Zn3WN4 [I-42m] by r²SCAN (remark: signs depend on the cell's orientation) → piezoelectric tensor component e14 -0.31 C/m2, piezoelectric tensor component e36 -0.38 C/m2
ordered CaHf0.5Zr0.5O3 [P2_1/c], electrons by HSE06 + spin-orbit coupling → S (900 K, doping 1e+18 cm⁻³) -714 uV/K, S (900 K, doping 1e+19 cm⁻³) -517 uV/K, S (900 K, doping 1e+20 cm⁻³) -326 uV/K, S (900 K, doping 1e+21 cm⁻³) -167 uV/K